{"formula": "NiCu6Ga", "sg": "No. 139", "xc": "DFT (r2SCAN)", "spectral width of the indefinite-permittivity range [eV]": 0.00, "average interband contribution to Im(ε) in the 800–2500 nm range": 27}
{"formula": "Hf2RuSi2", "sg": "No. 71", "xc": "DFT (r2SCAN)", "spectral width of the indefinite-permittivity range [eV]": 0.00, "average interband contribution to Im(ε) in the 800–2500 nm range": 39}